First-principles data

Compound, Space group, Case, Functional, Result
InAl4Sb4As, R3m, -, AM05, V/N 29 Å^3/atom
Li2TlPO4, I-42m, -1% uniaxial strain along [100], LDA+SOC, strain energy 0.203 meV atom⁻¹; longitudinal stress in uniaxial tension (+) or compression (−) -0.553 GPa
LiCuIn2Te4, I-42m, -, HSE06, CBM effective mass 0.12 m_0
Li3In, Fm-3m, at 3 gigapascals, HSE06, mean density of states in a window of roughly ±0.2 eV centred on EF 0.323 states/eV per atom; average electron speed at the Fermi level 10.16 10⁵ m/s
Sc2Zn3Ge, R-3m, -, r²SCAN, "mean density of states in a window of roughly ±0.2 eV centred on EF 0.613 states/eV per atom; intraband plasma frequency ωp (isotropic average) 4.196 eV; unscreened plasma energy in the basal plane 4.061 eV; ωp ∥ c 4.452 eV; product of resistivity and electron mean free path, averaged over directions 13.78 10⁻¹⁶ Ω m²; in-plane ρ0 × λ (⊥ c) 12.99 10⁻¹⁶ Ω m²"
YAu5, P6/mmm, -, HSE06, K0 123 GPa
WTiSiGe, Pmm2, -, r²SCAN, V/N 15 Å^3/atom
RbNa2SbO4, I-42m, -, r²SCAN, static dielectric constant κ 6